DFT results

Compound & Symmetry & Case & Functional & l = 1 component of the spin population in the atom's PAW sphere [electrons] \\
\hline
monoclinic hafnia & P21/c & complex formed by a C substitutional on O and a Ca substitutional on Hf (CO–CaHf), charge -1, spin 1/2, on the O site with 3 Hf at a mean 2.08 Å, about C1 symmetry, nucleus: O with 4 Hf at 2.11 to 2.23 Å, 2.69 Å from the atom with the most spin & hybrid DFT (HSE06) & 0.008 \\
baddeleyite (zirconium dioxide) & - & complex formed by a C substitutional on O and an Y substitutional on Zr (CO–YZr), charge +2, spin 1/2, on the O site with 3 Zr at a mean 2.09 Å, about C1 symmetry, nucleus: O with 1 C at 1.37 Å, 1 Zr at 2.15 Å and 1 Y at 2.30 Å, 1.37 Å from the atom with the most spin & hybrid DFT (HSE06) & 0.089 \\